DFT results

According to r²SCAN ΔSCF on r²SCAN+rVV10 geometries, a surface Zr atom (bonded to 6 O, and to C of the adsorbate; 1.4 Å below the adsorbate-free surface's top heavy atom) beside intact adsorbed GaMe3 on clean monoclinic ZrO₂(1̄11) surface (at a coverage of 0.75/nm²) (remark: its lab check passed, but had no case like this; less sure for a transition metal in a compound) has a Zr 3d5/2 chemical shift referenced to the substrate's own Zr 3d5/2 line of 0.18 eV, an initial-state component of the Zr 3d5/2 binding energy shift with respect to the substrate line of 0.17 eV and a final-state (screening) contribution to the Zr 3d5/2 binding energy shift from the substrate line of 0.01 eV.